Ag3In (P63/mmc), (0001) surface, 9.5 Å film by SCAN+rVV10 → calculated band gap 0.0 eV
AcFBrI (R3m), freestanding sheet, 1 layer by r²SCAN+D3(BJ) → mean distance to the nearest neighbour 2.928 Å, height between the outermost atoms 4.262 Å, lattice constant a 4.402 Å
Ni5Mg, (010)-oriented slab, about 11 Å thick, with Pd for the outermost Ni by mBEEF → net moment 0.3 μB per atom
InVO4, (001) film, about 7 Å thick, with Se for the outermost O by PBEsol → mean distance to the nearest neighbour 1.994 Å, height between the outermost atoms 8.399 Å, distance from a replaced site to the nearest atom of the rest of the film 2.441 Å
hafnium diselenide (HfSe2) (R-3m), freestanding sheet, 1 layer by SCAN+rVV10 → energy of formation -1.4 eV per atom
hexagonal niobium disilicide, (0001) face, 13.1 Å film by r²SCAN+rVV10 → density of states within about 0.2 eV of the Fermi level 0.608 states/eV per atom
Pb6Se2SBr6 (C2/m) by HSE06 (remark: doubtful: it includes the strain energy of another functional's geometry) → energy of mixing from Pb2SeBr2 and Pb2SBr2 in the R-3m structure 1.597 meV/atom
Rh3Nb2Mg (P4/mmm), (110) face, 8.3 Å film by PBEsol → density of states within about 0.2 eV of the Fermi level 0.826 states/eV per atom
Pb4Ru2CaSrO12 (P-1) by r²SCAN → volume 14 Å³ per atom
MnMg26Se27 (F-43m) by r²SCAN → largest spin moment on one atom 4.468 μB
modified spinel magnesium orthosilicate, Bi-for-Mg substitution (Bi_Mg) (site 1 of 3), 1 in 8 by MS-PBEl → net spin moment of the cell 0.999 μB, largest spin moment on one atom 0.374 μB
Au5Sc (P-62m) by PBEsol → volume 17 Å³ per atom